First-principles data

Hf2LaZr in Pmm2, #25 / DFT-PBEsol / volume: 24 Å³/atom